Simulation summary

Calculations on CoNi3Si4Y2 (space group P-4m2) with DFT-r2SCAN yield a DOS near E_F (about ±0.2 eV) of 0.392 states/eV per atom, a spin polarization around the Fermi energy of 13.80 % and a largest on-site spin moment of 0.836 Bohr magnetons. Calculations on Ti2Se3 (space group R-3m) (+2% uniaxial strain along [11-20], other dimensions held) with optB88-vdW yield a DOS near E_F (about ±0.2 eV) of 1.036 states/eV per atom, a strain-induced change in total energy of 2.411 meV/atom and a uniaxial stress (tension positive) of 2.062 GPa. Calculations on Co2Ge2Ni (space group P4/mbm) (under 5 GPa pressure) with DFT-PBEsol yield a DOS near E_F (about ±0.2 eV) of 0.678 states/eV per atom. With LAK, we obtain for Ge2PdPt (space group Pmn2_1) a DOS near E_F (about ±0.2 eV) of 0.240 states/eV per atom.